Simulation summary

[r2SCAN] Ba2O(OH)2(310) in No. 12: γ_surf = 0.44 J/m²